Calculated properties

Crystal  System  Theory  Remark  Br-Al separation at the saddle point (bond formed in the reaction) [Å]  H-F separation at the saddle point (bond formed in the reaction) [Å]  Interatomic H-Br distance in the activated complex (bond cleaved by the reaction) [Å]  Interatomic F-Al distance in the activated complex (bond cleaved by the reaction) [Å]  Lower bound on the magnitude of the transition-state imaginary frequency [cm^-1]
a-Al2O3 with an areal fluorine density of 7.2×10¹⁴ cm⁻²  ligand transfer F* + HBr → Br* + HF, which hands Br to a top Al atom (originally bonded to 2 O and 2 F), 1.11 nm² slab cell  r²SCAN+rVV10  one patch of a glass that a learned potential made; the surface is metastable, as it has a lower form  2.65  1.22  1.64  1.78  283